First-principles data

Crystal; System; Theory; Wavenumber of the lowest-lying optical phonon at the Brillouin zone center [cm^-1]
solid Mg(C2H12B2N)2(thf) (C2H12B2N has SMILES [BH3-][N+]([BH3-])(C)C); molecular crystal, Cc symmetry, 2 formula units per primitive cell; rev-vdW-DF2; 33
solid Cu(C7H11N2)(C6H12) (C7H11N2 has SMILES CC([NH-])=CC1=NCCC1, C6H12 has SMILES C=CC(C)(C)C); molecular solid, SG P212121, 4 f.u./primitive cell; rev-vdW-DF2; 26